| Compound | Symmetry | System | Theory | Remark | Result |
|---|---|---|---|---|---|
| HfMnO4 | P2/c | - | r2SCAN+rVV10 | not the ground state | net spin moment 0.50 μ_B/atom |
| Ag2In | - | (101) slab, ~8 Å thick ({610} of the parent cubic lattice), outermost In replaced by Au | r2SCAN | - | density of states within about 0.2 eV of the Fermi energy 0.311 states/eV per atom |
| Sn5Ge4Si7 | No. 6 | - | LDA | - | formation energy 0.14 eV/atom |
| (1 0 0) BeCu2Br4 surface | No. 121 | 5.6-Å-thick slab | r2SCAN | - | surface formation energy 0.15 J/m2 |
| Pt2AuCu5 | I4/mmm | - | r2SCAN | - | lattice parameter a 5.475 angstrom; length of lattice vector c 7.098 angstrom |
| CsRbTl2I4 | P2/m | Hg substituting for Tl (site 1 of 2), 1 in 8 | HSE06 | - | lattice parameter a 9.031 angstrom; unit-cell parameter b 5.188 angstrom; length of lattice vector c 8.988 angstrom; avg. dopant–NN distance (6 neighbors) 3.493 angstrom; lattice volume change on a per-atom basis -1.037 % |
| Y2IrRh | No. 123 | - | r2SCAN | - | lattice parameter a 4.861 angstrom; length of lattice vector c 3.375 angstrom |
| MgZn2-type Na2Ba | - | In substitutional on Na (site 1 of 2), 1 in every 24 substituted | optB88-vdW | doubtful: it includes the strain energy of another functional's geometry | substitution energy E_sub -0.65 eV |
| NiAl2O4 | I41/amd | - | rMS-RPBEl | - | density of states within about 0.4 eV of the Fermi energy 0.429 states/eV per atom; spin polarisation near the Fermi level -100 %; highest spin moment of any atom 1.645 μB |
| (0 0 1) Sr2Sn surface | No. 62 | 20.0-Å-thick slab | HSEsol | - | calculated smallest direct gap 0.400 eV |
| (1 1 0) MoAl surface | No. 227 | 6.5-Å-thick slab | r2SCAN | - | average nearest-neighbor distance 2.611 angstrom; slab thickness between the outermost nuclei 4.546 angstrom; smallest interatomic separation 2.574 angstrom |
| (0 0 1) K2NiCl4 surface | No. 139 | 15.0-Å-thick slab | r2SCAN+rVV10 | - | net spin moment 0.29 μ_B/atom |
| 1T-palladium diselenide | - | neutral Pd-on-Se antisite, 27-atom simulation cell, Se-rich chemical potentials | r2SCAN+rVV10 | - | formation energy E_f 1.51 eV |
| Cd4Al3GaBi4Te4 | No. 160 | - | SevenNet-0 (machine-learned potential) | - | volume 35.2 A^3/atom |
| La5Ag4Al | No. 123 | Tl substitutional on Al, 1 in every 4 substituted | r2SCAN+D4 | - | density of states within about 0.4 eV of the Fermi energy 0.935 states/eV per atom |
| (10-10) Hf2Co3Al surface | No. 194 | 8.7-Å-thick slab | PBEsol | - | calculated band-gap energy 0.00 eV |